Crystal & Symmetry & Case & Theory & Result \\
\hline
Ge$_{3}$Si$_{2}$Sn$_{5}$ & No. 8 & under biaxial strain of -0.5% in the (001) plane & PET-OMat-S (machine-learned potential) & volume 28.9 Å³ per atom \\
intermetallic MnFePt$_{6}$ & No. 123 & - & WC & magnetic moment 1.10 μB per atom \\